Computed values

CoSi₄ in P3₁21, #152, neutral Si vacancy (V_Si) (site 3 of 3), simulation box of 30 atoms by r²SCAN (remark: doubtful: the average over energy may be far from the value at the Fermi level itself, and can even change the other way) → density of states within about 0.4 eV of the Fermi level 0.247 states/eV per atom
(001) TiTa₂Ge₆ surface in C222, #21, 6.7 Å thick film by PBEsol → work function 4.4 eV
Hf₆CN₂ in P-31m, #162, neutral C interstitial (Cᵢ), 27-atom supercell, referenced to the pure elements by optB88-vdW (remark: doubtful: it includes the strain energy of another functional's geometry) → formation energy -2.1 eV
TaNbMo2 in P4/mmm, Zr substituting for Ta, 1 in 8 by HSE06 → density of states within about 0.4 eV of the Fermi level 0.630 states/eV per atom
CrAg₃Se₄ in P-43m, #215 by HSE06 → largest spin moment on one atom 2.676 μB
(001) FeCo₆Ni₅ surface in Immm, #71, 10.3 Å thick film by r²SCAN → work function 4.6 eV
AuCu₂GaTe₄ in I-42m, #121, Cd-for-Ga substitution (Cd_Ga), 1-in-4 replacement by TM → density of states within about 0.4 eV of the Fermi level 0.563 states/eV per atom
(11-20) GaAl₄P₂As₃ surface in R3m, #160, 4.0 Å thick film by HSE06 → calculated smallest direct gap 2.845 eV
Rh8Al7Sb in Cmmm, middle pair by PBEsol → density of states within about 0.4 eV of the Fermi level 0.348 states/eV per atom, interaction energy of the pair (negative for attraction) -0.595 eV
ZrBr₂ (zirconium dibromide) in R-3, #148, (10-11)-oriented surface, 14.5 Å thick film by r²SCAN → surface energy -0.1 J/m²
Ti2RhPtGa2 in P-6m2, neutral Ga-on-Ti antisite, 36-atom cell by r²SCAN → density of states within about 0.4 eV of the Fermi level 0.582 states/eV per atom
(110) Ti₃GeC surface in Cmcm, #63, 12.1 Å thick film by r²SCAN → mean distance to the nearest neighbour 2.185 Å, distance between the film's outermost nuclei 11.09 Å, shortest distance between two atoms 1.946 Å
CoPdAs6 in C2/m, (110) surface, 8.9 Å film by PBEsol+DMFT → largest lasting moment of a d shell in the paramagnet 0.105 μB, largest instantaneous moment of a d shell 1.359 μB, mass enhancement of the quasiparticles 1.108
(100) Y₂RhSi₂ surface in P4/mbm, #127, 6.5 Å thick film by N12 → work function 3.1 eV
Ni₄CuAl₃ in P4/mmm, #123 by r²SCAN → lattice constant a 2.862 Å, lattice constant c 11.23 Å, density 6.844 g/cm³, mean distance to the nearest neighbour 2.452 Å, shortest distance between two atoms 2.433 Å
YZr₂Zn in P4mm, #99 by r2SCAN+SOC → density of states within about 0.2 eV of the Fermi level 1.063 states/eV per atom, mean Fermi velocity 2.157 10⁵ m/s
AgCu8 in R-3, (0001) surface, 12.5 Å film by r²SCAN → work function 4.7 eV
Ag₁₂Zn₃Ga in P4/mmm, #123, neutral Ag-on-Zn antisite (Ag_Zn) (site 1 of 2), simulation box of 32 atoms by r²SCAN → mean outward shift of the defect site's first shell of neighbours 0.024 Å, largest shift of a host atom 0.037 Å
YCu₂Sb₂S₂O₄ in I4/mmm, #139, neutral Cu vacancy (V_Cu), simulation box of 44 atoms by LDA → density of states within about 0.4 eV of the Fermi level 0.337 states/eV per atom
Be₄B (tetraberyllium boride) in P4/nmm, #129, neutral B-on-Be antisite (B_Be) (11-fold site), 40-atom supercell, B-rich conditions by r²SCAN → formation energy 1.2 eV
Sn₃Se₃S, 2D sheet by PBEsol → electron affinity 4.7 eV
Cu₂HgSiS₃Se in Cm, #8 by r2SCAN+D3(BJ) → volume 20 Å³ per atom
TiNb5Co16Al2 in Fmmm by SevenNet-0 (machine-learned potential) → bulk modulus 197 GPa
CoCrAs₂ in Pmn2₁, #31 by HSEsol → net magnetic moment 0.9 μB per atom